Compound & Symmetry & System & Functional & Work function [eV] \\
\hline
FeAs2 & Pnnm & (100) surface, 5.2 Å film & DFT-r2SCAN & 5.18 \\
HfTiN & Cmmm & (100) face, 10.4 Å thin film & DFT-PBEsol & 3.66 \\
TiIrO4 & - & (100) film, about 10 Å thick ({110} on the underlying tetragonal axes), with Se for the outermost O & RPBE & 5.67 \\
SnSe2 & - & Bi substituting for Sn in a sheet, 25% Bi & DFT (LDA) & 5.80 \\